{"compound": "Mn5VTa4", "space_group": "P4/mmm, #123", "system": "+2% (001) biaxial strain, out-of-plane dimension fixed", "method": "PBEsol", "density of states within about 0.2 eV of the Fermi level [states/eV per atom]": 0.336, "energy relative to the unstrained cell [meV/atom]": 20.22, "mean in-plane stress, positive in tension [GPa]": 11.53}
{"compound": "NiSe2", "space_group": "C2/m, #12", "system": "(001) in-plane biaxial strain of +2.4%", "method": "r2SCAN", "density of states within about 0.2 eV of the Fermi level [states/eV per atom]": 0.537, "energy relative to the unstrained cell [meV/atom]": 9.736, "mean in-plane stress, positive in tension [GPa]": 3.496}
{"compound": "CoCu2Nb", "space_group": "P4/mmm, #123", "method": "optB86b-vdW+SOC", "density of states within about 0.2 eV of the Fermi level [states/eV per atom]": 1.092}
{"compound": "SnIn7Ba2", "space_group": "P-4m2, #115", "method": "LDA", "density of states within about 0.2 eV of the Fermi level [states/eV per atom]": 0.299}